{"formula": "Sr2WO6", "sg": "P21/c, No. 14", "xc": "hybrid DFT (HSE06)", "magnetic moment [μB/atom]": 0.00}
{"formula": "TlPSeS2", "sg": "Immm", "xc": "r2SCAN+rVV10", "volume [Å³/atom]": 25.2}
{"formula": "BiSrNa3O5", "sg": "C2/m, No. 12", "xc": "r2SCAN+rVV10", "formation energy [eV/atom]": -1.88}
{"formula": "Ti4NiS8", "sg": "F-43m, No. 216", "xc": "DFT (r2SCAN)", "bulk modulus [GPa]": 81}
{"formula": "Bi2TbO4Cl", "sg": "P4/mmm, No. 123", "xc": "hybrid DFT (HSE06)", "formation energy [eV/atom]": -2.06}
{"formula": "Cu2NiAl", "sg": "F-43m", "xc": "DFT (r2SCAN)", "bulk modulus [GPa]": 169}
{"formula": "Au8Pt6PdRu6", "sg": "C2/m, No. 12", "xc": "DFT (r2SCAN)", "magnetic moment [μB/atom]": 0.00}
{"formula": "TiGaF6", "sg": "P-1, No. 2", "xc": "hybrid DFT (HSE06)", "theoretical band gap [eV]": 3.38}
{"formula": "half-Heusler titanium cobalt antimonide", "sg": "F-43m, No. 216", "case": "(110) face, no spin", "xc": "r2SCAN+rVV10", "surface energy [J/m2]": 2.17}
{"formula": "ScNa3Cl6", "sg": "P63/mcm, No. 193", "xc": "hybrid DFT (HSE06)", "theoretical band gap [eV]": 4.91}
{"formula": "Ni16La7", "sg": "I-42m, No. 121", "case": "H interstitial (H_{i})", "xc": "DFT (r2SCAN)", "binding energy of one added H atom [eV]": 0.42, "volume that one added H atom takes up [Å³]": 3.9, "change of the cell's net moment with one H atom added [μB]": 0.00}
{"formula": "ordered Cd0.5Zn0.5S", "sg": "I-42d, No. 122", "case": "(102) face", "xc": "r2SCAN+rVV10", "surface energy [J/m2]": 0.62}
{"formula": "PtCd21Se22", "sg": "P-1, No. 2", "case": "(001) face", "xc": "DFT (r2SCAN)", "surface energy [J/m2]": 0.36}
{"formula": "In7Cl9", "sg": "Pa-3, No. 205", "xc": "r2SCAN+rVV10 (on a learned potential's structures, which DFT didn't relax again where its forces were small, with any size correction from that potential's own relaxations)", "remark": "here with no correction for the supercell's size", "migration barrier for Cl by vacancies in all three directions [eV]": 0.64}
{"formula": "BeNi2Co3Ge3", "sg": "P63/mcm, No. 193", "xc": "DFT (r2SCAN)", "remark": "the magnetic order is undecided", "magnetic moment [μB/atom]": 0.26}
{"formula": "Sc3AsSe2", "sg": "Immm", "xc": "DFT (r2SCAN)", "formation energy [eV/atom]": -1.78}
{"formula": "Ti3RhLaPb3O12", "sg": "R3, No. 146", "xc": "DFT (r2SCAN)", "density [g/cm³]": 8.12, "energy above competing phases [meV/atom]": 26, "cohesive energy [eV/atom]": 5.79}
{"formula": "HfThO4", "sg": "P2/c, No. 13", "xc": "hybrid DFT (HSE06)", "theoretical band gap [eV]": 6.33}
{"formula": "Sc5Zr3N8", "sg": "R-3m", "xc": "r2SCAN+rVV10", "elongation of the equilibrium shape": 1, "flatness of the equilibrium shape": 1, "share of the equilibrium shape on its main form of face [%]": 100, "mean surface energy of the equilibrium shape [J/m²]": 1.76, "formation energy of a 5 nm particle [eV per atom]": -2.022, "sphericity of the equilibrium shape": 0.81}
{"formula": "SnCo6Sc12", "sg": "Im-3, No. 204", "xc": "DFT (r2SCAN)", "formation energy [eV/atom]": -0.26}
{"formula": "MoTe2O7", "sg": "P21/c", "xc": "r2SCAN+rVV10", "shear modulus [GPa]": 23, "Young's modulus [GPa]": 57}
{"formula": "Sc3Sb2Te", "sg": "Immm, No. 71", "xc": "r2SCAN+rVV10", "bulk modulus [GPa]": 71}
{"formula": "Mn2Sr3O8", "sg": "R-3m, No. 166", "xc": "DFT (r2SCAN)", "bulk modulus [GPa]": 91}
{"formula": "PdMo2", "sg": "C2/m, No. 12", "case": "no spin", "xc": "DFT (r2SCAN)", "density [g/cm³]": 10.72, "cohesive energy [eV/atom]": 5.13, "states at Fermi level [per eV per atom]": 0.66}
{"formula": "ordered Mg0.625Zn0.375O", "sg": "P4/mmm, No. 123", "xc": "DFT (r2SCAN)", "density [g/cm³]": 4.89, "cohesive energy [eV/atom]": 4.67}
{"formula": "Bi3SbS6", "sg": "Pm, No. 6", "xc": "r2SCAN+rVV10", "bulk modulus [GPa]": 35}
{"formula": "GaFe2B", "sg": "P-6m2, No. 187", "xc": "DFT (r2SCAN)", "volume [Å³/atom]": 11.0}
{"formula": "Ba7S3F8", "sg": "R-3m", "xc": "r2SCAN+rVV10", "density [g/cm³]": 4.69, "energy above competing phases [meV/atom]": 14, "cohesive energy [eV/atom]": 5.37}
{"formula": "Hf16Ni31AgAl16", "sg": "I-43m", "xc": "DFT (r2SCAN)", "volume [Å³/atom]": 13.9}
{"formula": "chromium diboride", "sg": "R-3m, No. 166", "case": "(10-11) face", "xc": "DFT (r2SCAN)", "surface energy [J/m2]": 2.66}
{"formula": "Hg2Ag3Sc", "sg": "C2/m, No. 12", "case": "(11-2) face", "xc": "DFT (r2SCAN)", "work function [eV]": 4.18}
{"formula": "ScRbO2", "sg": "R-3m, No. 166", "xc": "DFT (r2SCAN)", "density [g/cm³]": 4.60, "energy above competing phases [meV/atom]": -24, "cohesive energy [eV/atom]": 5.55}